[r²SCAN + T-matrix and Boltzmann transport] alpha-Ga₂O₃ [R-3c], Mo_Ga, charge +3, no free-carrier scattering, averaged over directions (remark: this method missed its lab check on dopants that give free carriers; the defect's scattering is probably a little low; the change in the bonds probably reaches beyond the atoms calculated): phonon thermal conductivity at 300 K and a defect density of 1 × 10¹⁷ cm⁻³ = 16.3 W/m-K, 300 K lattice thermal conductivity at a defect density of 1E18 cm-3 = 16.3 W/m-K, k_L (300 K, defect conc. 1e19 cm⁻³) = 15.9 W/m-K, lattice thermal conductivity (LTC) with 1 × 10^20 defects/cm^3 at T = 300 K = 13.4 W/m-K, phononic thermal conductivity at 300 K with 1 × 10²¹ defects per cubic centimetre = 7.58 W/m-K
[r²SCAN + one-dimensional multiphonon theory with HSE06 coupling] monoclinic HfO2 [P21/c], As on Hf's site, net spin 0 μB at charge +1 and 1 μB at charge 0 (remark: one charge is never the lowest (negative U); from an extrapolated curve; other routes probably dominate; depends on where the coupling is taken; such values missed their lab check badly, and real capture can be far faster): electron capture cross section by direct multiphonon emission at 300 K for the defect in charge state +1 = 6.9e-16 cm²
[r²SCAN+rVV10] trisilylamine adsorbed on 4H-SiC(0001), with one OH on each top Si atom, coverage 1.02 per nm², intact (remark: an idealized termination): surface deformation energy = 0.01 eV, energy cost of distorting the adsorbate from its free geometry to its adsorbed geometry = 0.07 eV, interaction energy between the distorted adsorbate and distorted surface = -0.55 eV, nonlocal vdW term of the adsorption energy = -0.36 eV
[rev-vdW-DF2] Ni(dmap)2 adsorbed on Ni/Si-terminated NiSi(111) precovered with 2.6 Si per nm², 1.54 nm² cell, dmap: 1-dimethylamino-2-propoxide (remark: this method missed its lab check on clean surfaces): adsorption energy ΔE_ads (exothermic negative) = -1.84 eV
[r²SCAN with semicore states] amorphous InGaZnO4 of low density (4.75 g/cm³), Zn atom (bonded to 4 O at 1.88 to 2.13 Å), defect-free, quenched sample 3 (remark: such values missed their lab check; a learned potential made the glass): zinc-67 quadrupolar coupling C_Q = -33.3 MHz
[rev-vdW-DF2] Ti(CH3CH(CH3)O)2 adsorbed on Al-terminated γ-TiAl(110): shortest bond from adsorbate Ti to surface Ti = 2.60 angstrom, shortest Ti-Al distance (adsorbate Ti, surface Al) = 2.79 angstrom, shortest O-Al distance (adsorbate O, surface Al) = 1.92 angstrom, internal C-C bond length of the adsorbate = 1.52 angstrom, adsorbate Ti–O bond length = 1.98 angstrom, adsorbate C–O bond length = 1.45 angstrom
[ωB97M-V//ωB97X-D3(BJ)] gaseous Ti(NEt2)2⁻, anion of: bis(diethylamido)titanium: spin multiplicity of the lowest electronic state = 2
[HISS] host Zn-O bond close to the interface of an amorphous Al₂O₃ film on amorphous InGaZn₄O₇, 0.2 Å into the amorphous Al2O3 from interface 1, total charge 0, reaction: Zn-O + H2 → Zn-H + H-O (remark: one path at one site in one model; not checked against measurements): barrier for the forward reaction = 1.76 eV, reverse reaction barrier = 0.42 eV, ΔE = E_final − E_initial = 1.34 eV
[r2SCAN meta-GGA] N_O defect in a-In-Ga-O (In/Ga = 2/1), at an O site originally bonded to Ga at 1.86 Å, Ga at 1.94 Å, In at 2.26 Å (remark: a learned potential made the glass; not checked against measurements, and a related check on crystals missed; a single hole may be bound too weakly; one site in one model): (+/0) defect level below the bottom of the conduction band = 0.12 eV, (0/−) defect level below the bottom of the conduction band = 0.60 eV, (+/0) defect level above the top of the valence band = 1.25 eV, (0/−) defect level above the top of the valence band = 0.78 eV
[r²SCAN+rVV10] B-substituted wurtzite AlN (4.17% cation-site substitution), stress-free, one quasi-random Al46B2N48 cell, lowest unconstrained path found for polarization reversal in 48 formula units: volume per cation at the transition state = 20.71 Å³, c/a ratio at the transition state = 1.617, calculated bandgap energy (at the transition state) = 4.5 eV
[HSE06-D3(BJ)//r²SCAN+rVV10 with a ωB97M-V cluster correction] Ge(110) surface with each topmost Ge atom bonded to one H atom, etch step (*Ge)(*GeH)2GeH + H2O(g) + NH3(g) → (*Ge)(*GeH)2Ge(OH) + H2(g) + NH3(g) (H2O replacing H, with NH3 as the proton's relay), 1.36 nm² cell (remark: not checked against measurements): simultaneous adsorption energy of both reactant molecules (below zero when bound) = -0.56 eV, ΔE_rxn with reactants and products at infinite separation = 0.04 eV, energy change on forming the adsorbed products from the separated reactants = -0.28 eV, desorption energy E_des of both gas-phase products = 0.32 eV
[r2SCAN meta-GGA] lanthanum-doped Hf₀.₅Zr₀.₅O₂ in the polar Pca2_1 phase, La on 6.25% of cation sites with compensating V_O on 1.56% of O sites, (111) film at +3% biaxial strain, one quasi-random Hf15Zr15La2O63 cell, single domain, axis 1 the long one and 3 along the polarization as counted from fluorite (remark: not checked against measurements; the polar phase is strongly distorted): elastic stiffness C11 = 233 GPa, elastic stiffness C22 = 328 GPa, elastic stiffness C33 = 333 GPa, elastic stiffness C23 = 105 GPa, elastic stiffness C13 = 65 GPa, elastic stiffness C12 = 84 GPa
[BEEF-vdW on rescaled rev-vdW-DF2 geometries] atomic N on the Al-terminated θ-CuAl2(001) surface, 1.4 N atoms/nm², most stable site (remark: the same calculation in rev-vdW-DF2 missed its lab check on pure metals): adsorption energy of N relative to gas-phase NH₃ − 3/2 H₂ (negative = exothermic) = -0.50 eV
[r²SCAN+rVV10] hydroxylated α-Al₂O₃(0001) slab carrying 15.3 bridging OH groups per square nanometer of surface, Zr atom (bonded to 4 N, and to O of the surface) of intact adsorbed Zr(NMe2)4, coverage 0.73 per nm²: Zr-N bond length (min) = 2.09 angstrom, largest bond length d(Zr–N) = 2.13 angstrom, bond length between adsorbate Zr and surface O = 2.49 angstrom, vertical position with respect to the top non-H surface atom prior to adsorption = 2.6 angstrom
[PBEsol ΔSCF on r²SCAN+rVV10 geometries] Si(100)-(2×1), with one H on each dimer atom, C atom (in C6H19AlN3; bonded to 3 H and N; C-N 1.45 Å; one of 4 alike) of reacted Al(NMe2)3 (turned into C6H19AlN3 (with H from the slab, on Si)), coverage 0.85 per nm² (remark: its lab check passed, but had no case like this; other products may be lower): C 1s binding energy (referenced to the vacuum level of the adsorbate-free surface, calibrated to one measured line) = 290.15 eV
[ωB97M-V//ωB97X-D3(BJ)] gas-phase dissociation GeH2Ph → GeH2 + Ph (remark: not checked against measurements): bond dissociation energy at 0 K = 2.58 eV
[HSE06 on r²SCAN geometries] a-In–Ga–Zn–O with cation ratio In:Ga:Zn = 1:2:1, In atom (bonded to 6 O; 3.04 Å from the defect) at interstitial H (charge -1; as a hydroxyl; nearest metals In at 2.5 Å, In at 2.6 Å, In at 2.6 Å, Ga at 2.9 Å and In at 3.0 Å) (remark: such values missed their lab check, which had only other elements; a learned potential made the glass; it may ionize in a larger cell; metals trap two of the electrons, and in HSE06 such forms are almost never as stable as charge +1; includes a lasting rearrangement of the glass): quadrupole coupling constant C_Q of ¹¹⁵In = 106 MHz
[B3LYP-D4/C-PCM] first activated complex in the rupture of the Si–N linkage of Si(NH₂)₃-N(SiH₃)₂ (cluster representing silicon nitride) by H2O with the participation of NH₃ in the aqueous phase, 3 further explicit waters, etchant at 1 mol/L, associative path; at this point: Si-O forms and H transfer: distance between the central Si and the leaving N = 1.781 angstrom, magnitude of the imaginary vibrational frequency = 765 cm^-1, d(Si–O) of the forming bond = 2.007 angstrom, angle θ between the incipient bond and the bond to the leaving group (LG) = 87 deg
[B2GP-PLYP-D3(BJ)//ωB97X-D3(BJ)] gaseous Pd(OAc), name: (acetato)palladium (remark: not checked against measurements; lacks the spin-orbit correction): VIE = 9.16 eV, VEA = 1.00 eV
[r2SCAN meta-GGA] amorphous In-Zn-O with In:Zn = 1:1, O atom (of a hydroxyl; neighbours Zn at 2.14 Å (which has 4 O), In at 2.19 Å (5 O), In at 2.23 Å (6 O); H at 1.022 Å; 1.02 Å from the defect) at interstitial H (charge -1; as a hydroxyl; nearest metals Zn at 2.5 Å, In at 2.6 Å, In at 2.7 Å, Zn at 2.8 Å and In at 2.8 Å) (remark: not checked against measurements; a learned potential made the glass; it may ionize in a larger cell; metals trap two of the electrons, and in HSE06 such forms are almost never as stable as charge +1; includes a lasting rearrangement of the glass; without the cell's charged background, about 0.2 eV higher per unit of positive charge; with the core hole its sign may differ): O 1s binding energy shift in the initial-state approximation, relative to the O mean in the pristine film = 0.36 eV, O 1s binding energy shift in the initial-state approximation, relative to the same atom without the defect = 0.31 eV
[ωB97M-V//ωB97X-D3(BJ)] gaseous WO, name: tungsten monoxide (remark: not checked against measurements; a ground state's spin is unsure): VIE = 8.09 eV, AIE = 8.07 eV
[r²SCAN+rVV10 with PBEsol's Born charges and ε∞] perovskite SrTiO₃ with 1 Ti replaced by Zn and 2 Sr by La in a supercell of 4 formula units, lowest arrangement found, stress-free, space group P1, pseudocubic axes a ≤ b ≤ c, single domain at 0 K and fixed strain (remark: this method missed its lab check; the cell is polar, so this may be a frozen ferroelectric's response; omits the quantum motion that keeps real SrTiO3 non-polar): avg. static dielectric constant κ = 90.3, static dielectric constant ε_0 in the a direction = 154, static κ along the b axis = 61.2, ε_c(0) = 56.1
[r2SCAN meta-GGA] beta-Si₃N₄ [P6₃/m], Ag_Si, net spin 1 μB at charge -2 and 0 μB at charge -3 (remark: such energies were too low in their lab check): vertical optical emission energy, conduction band to defect, charge -2 before capture = 1.67 eV, optical ionization energy (vertical) for electron detrapping from charge -3 = 2.93 eV, vertical emission energy for radiative capture of a hole by the defect in charge state -3 = 2.06 eV, vertical photoionization energy for hole emission from charge state -2 = 3.32 eV
[one-shot HSE06 on r²SCAN+rVV10 orbitals and geometries] m-Hf₀.₅Zr₀.₅O₂ (-111) slab in vacuum (P21/c, 6 cation layers), Hf and Zr in alternate planes, bare, doped with 2 N for O and 1 O vacancy per 44 Å² cell, dopants in the outermost cation layer (remark: not checked against measurements): dopant solution energy referenced to NH₃ (taken up) and H₂O (released) = 2.526 eV per N
[r2SCAN meta-GGA] tetragonal WSi₂ [I4/mmm], Si vacancy at the stacking fault on (110), with a shift of 1/4[1-11]: relaxation volume at a bulk-like site far from the fault plane = -2.0 Å³
[PBE0-D3(BJ)/SMD//B3LYP-D4] Si–O scission in Si(OH)₃-OH by HF(aq), 3 further explicit waters, etchant at 1 mol/L, associative path (remark: this method missed its lab check; the change with temperature is unreliable): per-bond log10 TST rate (rate in s⁻¹) for 1 M etchant at T = 80 °C = 1.5
[RPBE] isolated Mo adatom on Ir(111) (remark: the same calculation in r2SCAN+rVV10 missed its lab check on metal adatoms): adsorption energy referenced to the isolated gas-phase atom (negative if bound) = -4.587 eV
[ωB97M-V//ωB97X-D3(BJ)] removal of one neutral bromine atom from SeOBr⁺ in vacuum to leave SeO⁺ (remark: not checked against measurements): dissociation energy (T = 0 K) = 2.28 eV
[rev-vdW-DF2] reaction ZrI4* + SiH3* → ZrI3* + SiH3I* on Si-terminated ZrSi2(021) (axes c < a < b) (remark: this method puts whole depositions too far uphill): Δ_rE for separately adsorbed species = 0.86 eV
[r²SCAN+rVV10 + spin-orbit coupling] Se_Pt defect in a free-standing 1T-PtSe₂ monolayer (remark: such values missed their lab check): (+/0) defect level above the top of the valence band = -0.13 eV, (+/0) defect level below the bottom of the conduction band = 1.52 eV, position of the +1/0 defect transition level relative to E_vac = -5.88 eV
[HSE06 on r²SCAN geometries] interstitial Zn atom in a-SiC:H with 42% H, charge 0, mean over cells (remark: not checked against measurements; the glass is a bond-switching model): activation barrier for moving 10 Å from the ground-state site = 2.25 eV
[LAK on r²SCAN geometries] amorphous In-Zn-O with In:Zn = 1:2, In atom (bonded to 5 O; to 6 O without the defect; 2.59 Å from the defect) at an O vacancy (charge 0; the missing O was bonded to 2 In and 2 Zn; nearest metals In at 1.5 Å, Zn at 1.9 Å, In at 2.6 Å, Zn at 3.0 Å and Zn at 3.0 Å) (remark: such values missed their lab check, which had only other elements; a learned potential made the glass): quadrupole coupling constant C_Q of ¹¹⁵In = -262 MHz